Task: estimate the PBEsol+SOC result for AuPd2V (P4/mmm, tetragonal).
Answer: N(E) within ~0.2 eV of E_F 0.864 states/eV per atom

Task: estimate the r2SCAN+SOC result for Al2NbC2 (R-3m, rhombohedral).
Answer: N(E) within ~0.2 eV of E_F 0.248 states/eV per atom

Q: What does DD-RSH-CAM give for AuAgLa2O6 (Pm, monoclinic)?
A: The computed E_gap is 3.5 eV.

Task: estimate the PBEsol result for Ag2AlGaS2Te2 (P1).
Answer: longitudinal wave velocity of the polycrystalline aggregate 4.011 km s⁻¹, speed of sound (shear waves, polycrystal) 1.919 km s⁻¹ and Debye temperature from elastic wave velocities 219.9 K

Q: What does AM05 give for ordered Mo2Si0.25Ge0.75 (P422, tetragonal)?
A: The N(E) within ~0.4 eV of E_F is 0.799 states/eV per atom.

Q: What does r²SCAN give for ordered TlAuSe1.5S0.5 (Amm2, orthorhombic)?
A: The unit cell dimension a is 3.623 Å, the unit cell dimension b is 10.90 Å, the unit cell dimension c is 10.99 Å, the density ρ is 8.197 g cm⁻³, the average nearest-neighbor distance is 2.683 Å and the smallest first-neighbour distance of sulfur is 2.394 Å.

Task: estimate the PBEsol result for titanium mononitride (P-6m2, hexagonal) (constrained to the MoN lattice).
Answer: N(E) within ~0.2 eV of E_F 0.623 states/eV per atom, avg. Fermi velocity v_F 2.789 10⁵ m/s, near-E_F spin polarization 34.18 % and maximum site-projected spin moment 0.454 Bohr magnetons

Task: estimate the rVV10 result for γ-gallium(II) selenide (R3m, rhombohedral) (uniaxial strain ε = -2% along [1-100]) (remark: without LO-TO splitting).
Answer: top zone-centre optical mode 290 cm^-1
In experiments on unstrained GaSe (γ, R3m), the highest zone-centre phonon is 307.4 cm⁻¹ (single crystal, 298 K, A1 mode, Raman scattering).